{"formula": "orthorhombic Al₄InAs₄Sb", "sg": "#44", "xc": "DFT (LDA)", "calculated band gap [eV]": 0.87}
{"formula": "monoclinic MoW₃S₂Te₆", "sg": "#6", "case": "at p = 1 GPa", "xc": "DFT (LDA)", "calculated band gap [eV]": 0.00}
{"formula": "Sr2HfNbO6", "sg": "P4/mmm", "case": "+1.5% uniaxial strain along [110]", "xc": "DFT-PBE", "calculated band gap [eV]": 0.00}
{"formula": "cubic NbAlBa₂O₆", "sg": "#225", "xc": "GW (G₀W₀@PBE)", "calculated band gap [eV]": 4.58}